wurtzite BeS (space group P63mc), at 16 GPa; r2SCAN meta-GGA; volume: 13 Å³/atom
rhombohedral HgSc4As4S (space group R3m); DFT (PBEsol) (remark: doubtful: two programs disagree under PBEsol); hole mass (harmonic mean over directions): 2.321 m_e
triclinic GeO2 (space group P1); r2SCAN meta-GGA; density: 2.947 g/cm³; mean distance to the nearest neighbour: 1.742 Å; lattice constant a: 5.166 Å; lattice constant b: 7.458 Å; lattice constant c: 7.462 Å; mean distance from the Ge site to its 4 nearest neighbours: 1.748 Å [measured: GeO2 (phase not stated): density = 4.28 g/cm³]
CdCoSnSe4 (space group I-4); r2SCAN meta-GGA (remark: not the ground state); electron effective mass: 0.15 m_e